## tetragonal BaSnF5 (barium tin fluoride) (space group I4/mmm)
DFT (r2SCAN) results
highest Γ-point phonon frequency without LO–TO splitting: 545 cm⁻¹
Raman shift of the strongest line from 120 to 400 cm⁻¹: 177 cm⁻¹
dS/dΩ of the strongest Raman line within 120–400 cm⁻¹: 64.5 10⁻⁹ per cm and steradian
Raman efficiency summed over all non-longitudinal modes between 120 and 400 cm⁻¹: 150.6 10⁻⁹ per cm and steradian
fraction of the full spectrum's integrated Raman intensity due to the strongest line from 120 to 400 cm⁻¹: 23 %